Simulation summary

delafossite CuInO₂ (R3̄m, #166), (101̄0) surface, 5.8 Å slab
functional: SevenNet-0 (machine-learned potential)
surface energy: 1.05 J/m²

PbGe (F4̄3m, #216), (110) surface, 6.8 Å slab
functional: DFT-PBE
surface energy: 0.47 J/m²

IrPtSi₂ (Pmn2₁, #31), (100) surface, 3.5 Å slab
functional: WC
remark: doubtful: it includes the strain energy of another functional's geometry
surface energy: 1.65 J/m²

stage-1 LiC₆, (101̄0) surface, 7.5 Å slab
functional: MACE-MPA-0 (machine-learned potential)
surface energy: 3.72 J/m²

AlTaO₄ (C2/m, #12), (100) surface, 11.6 Å slab
functional: DFT-PBE
remark: doubtful: it includes the strain energy of another functional's geometry
surface energy: 1.45 J/m²

MoSBr (F-43m), (001) surface, 10.1 Å film
functional: DFT-PBE
surface energy: 0.25 J/m²

Pt₂GeSi (Pmn2₁, #31), (100) surface, 5.5 Å slab
functional: DFT-PBE
surface energy: 1.23 J/m²

TiSiGe (P2/c), (001) surface, 12.0 Å film
functional: DFT-r2SCAN
surface energy: 1.70 J/m²

chalcopyrite CuAlS₂ (I4̄2d, #122), (110) surface, 5.7 Å slab
functional: DFT (LDA)
surface energy: 0.72 J/m²

In2BP2As (I-4m2), (100) surface, 5.7 Å film
functional: DFT-r2SCAN
remark: doubtful: it includes the strain energy of another functional's geometry
surface energy: 0.60 J/m²

CdZnS₂ (R3m, #160), (112̄0) surface, 7.9 Å slab
functional: DFT-PBEsol
surface energy: 0.40 J/m²

scheelite-type BaWO4 (I41/a), (001) surface, 6.5 Å film
functional: PW91
remark: doubtful: it includes the strain energy of another functional's geometry
surface energy: 0.33 J/m²

SrAlGe (P6̄m2, #187), (112̄0) surface, 8.7 Å slab
functional: PET-MAD-S 1.6 (machine-learned potential)
surface energy: 0.92 J/m²

InAlSb₂ (P3m1, #156), (112̄0) surface, 6.8 Å slab
functional: PET-MAD-S 1.6 (machine-learned potential)
surface energy: 0.50 J/m²

Ge₂SiC (P3m1, #156), (112̄0) surface, 5.3 Å slab
functional: r2SCAN+rVV10
remark: doubtful: it includes the strain energy of another functional's geometry
surface energy: 1.16 J/m²

In₂AlSb₃ (I4̄m2, #119), (100) surface, 9.2 Å slab
functional: PET-OMAD-S (machine-learned potential)
surface energy: 0.47 J/m²